Formula & Symmetry & Functional & Result \\
\hline
orthorhombic In5As3S3 & Pmm2 & r2SCAN+rVV10 & density ρ 4.83 g/cc; signed distance to the hull of all other phases (positive above) 55 meV atom⁻¹; cohesive energy of the solid 3.37 eV/atom \\
tetragonal Ga2Zr2Mg & P4/mbm & r2SCAN & density ρ 5.96 g/cc; signed distance to the hull of all other phases (positive above) 8 meV atom⁻¹; cohesive energy of the solid 4.33 eV/atom; total density of states (TDOS) at EF 0.32 per eV per atom \\
hexagonal BaAlBO3F2 & P63/m & r2SCAN & density ρ 4.47 g/cc; signed distance to the hull of all other phases (positive above) -21 meV atom⁻¹; cohesive energy of the solid 6.21 eV/atom \\
cubic Sc4C3 & I-43d & r2SCAN & density ρ 3.84 g/cc; signed distance to the hull of all other phases (positive above) -46 meV atom⁻¹; cohesive energy of the solid 6.21 eV/atom \\